Computed values

Calculations on gaseous Ge(hmds)2 (name: bis(bis(trimethylsilyl)amido)germanium) with binary-encounter-Bethe (BEB) theory on Hartree-Fock orbitals with an ωB97M-V threshold (remark: not checked against measurements) yield a total electron-impact ionization cross section at 8 eV of 0.0536 Å², a total electron-impact ionization cross section at 10 eV of 0.584 Å², a total electron-impact ionization cross section at 12 eV of 1.72 Å², a total electron-impact ionization cross section at 15 eV of 5.95 Å², a total electron-impact ionization cross section at 20 eV of 18.5 Å² and a total electron-impact ionization cross section at 30 eV of 36.3 Å².

Calculations on gaseous InH (name: indium monohydride) with binary-encounter-Bethe (BEB) theory on G0W0 levels//ωB97X-D3(BJ) (remark: not checked against measurements) yield a total electron-impact ionization cross section at 8 eV of 0.00661 Å², a total electron-impact ionization cross section at 10 eV of 0.674 Å², a total electron-impact ionization cross section at 12 eV of 1.28 Å², a total electron-impact ionization cross section at 15 eV of 2.20 Å², a total electron-impact ionization cross section at 20 eV of 3.34 Å² and a total electron-impact ionization cross section at 30 eV of 4.57 Å².

With binary-encounter-Bethe (BEB) theory on G0W0 levels//ωB97X-D3(BJ), we obtain for gaseous Ti(OiPr) (name: isopropoxotitanium) (remark: not checked against measurements; a ground state's spin is unsure) a total electron-impact ionization cross section at 8 eV of 0.596 Å², a total electron-impact ionization cross section at 10 eV of 1.40 Å², a total electron-impact ionization cross section at 12 eV of 2.42 Å², a total electron-impact ionization cross section at 15 eV of 4.22 Å², a total electron-impact ionization cross section at 20 eV of 7.57 Å² and a total electron-impact ionization cross section at 30 eV of 12.0 Å².

Calculations on gaseous Rh(iPr-amd)(C2H4) (name: (N,N'-diisopropylacetamidinato)(ethylene)rhodium) with binary-encounter-Bethe (BEB) theory on G0W0 levels//ωB97X-D3(BJ) (remark: not checked against measurements) yield a total electron-impact ionization cross section at 8 eV of 0.524 Å², a total electron-impact ionization cross section at 10 eV of 2.13 Å², a total electron-impact ionization cross section at 12 eV of 4.12 Å², a total electron-impact ionization cross section at 15 eV of 8.70 Å², a total electron-impact ionization cross section at 20 eV of 17.8 Å² and a total electron-impact ionization cross section at 30 eV of 30.6 Å².

Calculations on gaseous Si(NMe2)2 (name: bis(dimethylamido)silicon) with binary-encounter-Bethe (BEB) theory on G0W0 levels//ωB97X-D3(BJ) (remark: not checked against measurements) yield a total electron-impact ionization cross section at 8 eV of 0.00352 Å², a total electron-impact ionization cross section at 10 eV of 0.727 Å², a total electron-impact ionization cross section at 12 eV of 1.81 Å², a total electron-impact ionization cross section at 15 eV of 3.83 Å², a total electron-impact ionization cross section at 20 eV of 8.39 Å² and a total electron-impact ionization cross section at 30 eV of 14.9 Å².

Calculations on gaseous In(OH)(Me-amd)2 (name: bis(N,N'-dimethylacetamidinato)(hydroxo)indium) with binary-encounter-Bethe (BEB) theory on G0W0 levels//ωB97X-D3(BJ) (remark: not checked against measurements) yield a total electron-impact ionization cross section at 8 eV of 0.0711 Å², a total electron-impact ionization cross section at 10 eV of 0.929 Å², a total electron-impact ionization cross section at 12 eV of 2.60 Å², a total electron-impact ionization cross section at 15 eV of 6.14 Å², a total electron-impact ionization cross section at 20 eV of 14.2 Å² and a total electron-impact ionization cross section at 30 eV of 26.0 Å².

With binary-encounter-Bethe (BEB) theory on G0W0 levels//ωB97X-D3(BJ), we obtain for gaseous Ta(O)Me2 (name: dimethyloxotantalum) (remark: not checked against measurements) a total electron-impact ionization cross section at 8 eV of 0.0303 Å², a total electron-impact ionization cross section at 10 eV of 0.293 Å², a total electron-impact ionization cross section at 12 eV of 0.852 Å², a total electron-impact ionization cross section at 15 eV of 2.52 Å², a total electron-impact ionization cross section at 20 eV of 5.70 Å² and a total electron-impact ionization cross section at 30 eV of 9.80 Å².

Calculations on gaseous Cu(nacnac)(PF3) (name: (N,N'-dimethyl-2,4-pentanediiminato)(trifluorophosphine)copper) with binary-encounter-Bethe (BEB) theory on Hartree-Fock orbitals with an ωB97M-V threshold (remark: not checked against measurements) yield a total electron-impact ionization cross section at 8 eV of 0.345 Å², a total electron-impact ionization cross section at 10 eV of 0.957 Å², a total electron-impact ionization cross section at 12 eV of 1.74 Å², a total electron-impact ionization cross section at 15 eV of 3.37 Å², a total electron-impact ionization cross section at 20 eV of 7.88 Å² and a total electron-impact ionization cross section at 30 eV of 16.1 Å².

Calculations on gaseous Mo(Me-amd)2 (name: bis(N,N'-dimethylacetamidinato)molybdenum) with binary-encounter-Bethe (BEB) theory on G0W0 levels//ωB97X-D3(BJ) (remark: not checked against measurements) yield a total electron-impact ionization cross section at 8 eV of 0.996 Å², a total electron-impact ionization cross section at 10 eV of 2.87 Å², a total electron-impact ionization cross section at 12 eV of 5.22 Å², a total electron-impact ionization cross section at 15 eV of 9.46 Å², a total electron-impact ionization cross section at 20 eV of 18.1 Å² and a total electron-impact ionization cross section at 30 eV of 29.9 Å².